First-principles data

Compound; Symmetry; Theory; d_min(Lu–first shell) [Å]; d_max from Lu to its first coordination shell [Å]
monoclinic Lu6O3N2; C2/m, No. 12; r2SCAN; 2.287; 2.387